| crystal | symmetry | system | functional | remark | result |
|---|---|---|---|---|---|
| RuPt$_{2}$Al$_{4}$ | R$\bar{3}$m | [0001] axis strained uniaxially by +1% | PET-OMAD-S (machine-learned potential) | - | energy relative to the unstrained cell 1.078 meV/atom; uniaxial stress, positive in tension 2.247 GPa |
| AlInV$_{2}$O$_{8}$ | C2/m | - | r2SCAN | - | transverse speed of sound in a polycrystal 3.720 km/s; elastic Debye temperature 536.1 K |
| Ba2LaNbO6 | R-3 | +1.6% biaxial strain in the (0001) plane, other dimensions held | HSE06 | - | theoretical smallest direct gap 4.608 eV |
| Fr$_{2}$Cs$_{3}$NaH$_{6}$ | Cm | - | r2SCAN | - | energy of formation -0.19 eV per atom |
| La$_{3}$FeBi | R3m | - | r2SCAN | - | volume 29.3 Å³ per atom |
| AlTlSb2 | I-42d | on the lattice of AlTlBi2 | r2SCAN | - | lowest optical phonon at the zone centre (negative if imaginary) 37.59 cm⁻¹ |
| In$_{2}$HgTe$_{2}$ | P2$_{1}$/m | - | r2SCAN | - | bulk modulus 33 GPa |
| FrRbK2OBr2 | I4mm | - | PBEsol | - | theoretical smallest direct gap 1.023 eV |
| BaMgS$_{2}$O$_{8}$ | R$\bar{3}$ | - | r²SCAN+D3(BJ) | - | mean electron mass 0.50 electron masses |
| HfSn$_{2}$ | Cmcm | - | r2SCAN | without LO-TO splitting | top optical phonon 178 cm⁻¹ |
| Cu$_{2}$CdSnSe$_{2}$Te$_{2}$ | Fmm2 | - | r2SCAN | - | lattice constant a 8.556 Å; lattice constant b 8.588 Å; lattice constant c 11.90 Å; density 5.857 g/cm³; mean distance to the nearest neighbour 2.529 Å; mean distance from Se to its 4 nearest neighbours 2.551 Å |
| Ga$_{7}$N$_{2}$P$_{2}$As$_{3}$ | R3m | +1.5% biaxial strain in (0001), no Poisson relaxation | PBEsol | - | lowest optical phonon at the zone centre (negative if imaginary) 37.42 cm⁻¹ |
| KAuS$_{2}$ | P4/mbm | - | HSE06 | - | energy of formation -0.60 eV per atom |
| CdZrIrNi | F$\bar{4}$3m | - | HSE06 | without LO-TO splitting | top optical phonon 192 cm⁻¹ |
| BaLiCu$_{2}$ | R3m | - | PBEsol | - | resistivity at 300 K 63.4 μΩ cm |
| Zn2C | P63/mmc | - | r2SCAN | doubtful | volume 13.9 Å³ per atom |
| Al$_{2}$Te$_{5}$ | Cmc2$_{1}$ | +2% biaxial strain in (001), no Poisson relaxation | mBEEF | - | theoretical band gap 1.33 eV |
| BeIn$_{2}$SnAs$_{2}$P$_{2}$ | C2 | pressurized to 1 GPa | HISS+SOC | - | lowest optical phonon at the zone centre (negative if imaginary) 81.14 cm⁻¹ |
| tetragonal K3RbO2 | P-4m2, No. 115 | - | r²SCAN+rVV10 | - | theoretical band gap 1.93 eV |
| Pt$_{4}$Al$_{7}$Sn | P$\bar{4}$3m | - | r2SCAN | - | bulk modulus 141 GPa |
| MgCdZnTe$_{3}$ | R3m | - | evGW0@PBEsol | - | theoretical band gap 2.06 eV |
| MgLaCd$_{2}$ | R$\bar{3}$m | in the unit cell of MgLaAg$_{2}$ | HSE06 | - | theoretical band gap 0.00 eV |
| tau-MnAl | - | [100] axis strained uniaxially by +1% | HISS | - | net moment 2.05 μB per atom |
| BaSr$_{5}$SSe$_{3}$Te$_{2}$ | Cm | uniaxial ε_[100] = -2.4%, ε$_{⊥}$ = 0 | SevenNet-0 (machine-learned potential) | - | lowest optical phonon at the zone centre (negative if imaginary) 42.97 cm⁻¹ |